First-principles data

At the r2SCAN+rVV10 level, NiSnO2(OH)2 (P21) shows a volume of 8.7 Å³/atom.
According to DFT-r2SCAN, tetragonal calcium borohydride (No. 111) has a volume of 9.5 Å³/atom.